Simulation summary

Li2H6S3O [Cm] was studied in SG4 (remark: doubtful: it includes the strain energy of another functional's geometry), where its energy relative to the composition-weighted average of LiH3O2 and LiH3S2 in their C2/m forms equals 58.26 meV/atom. Within optPBE-vdW, the (100) face of Ag2HgGeSe4 [I-42m] (t_film = 8.8 Å) is found to have a theoretical band gap of 0.56 eV. Li at the Ag position (LiAg) in AgCu7 [Fmmm] (site fraction 1/4) was studied in r2SCAN, where its average DOS within approximately ±0.4 eV of the Fermi level equals 0.286 states/eV per atom. A neutral N antisite on the P site (NP) in InB4N4P [R3m] (periodic cell with 40 atoms) was studied in r2SCAN+rVV10, where its average DOS within approximately ±0.4 eV of the Fermi level equals 0.119 states/eV per atom.